First-principles data

ωB97X-D3(BJ) predicts that the gas-phase abstraction TiCpCl3 + GeH3 → TiCpCl2 + GeH3Cl has a first product's Hirshfeld charge on titanium of 0.36 e, a distance between the newly bonded Ge and Cl atoms in the second product of 2.15 Å, a Mayer bond index for the Ge-Cl bond formed in the second product of 1.01 and a Hirshfeld partial charge q(Ge) in the second product of 0.33 e.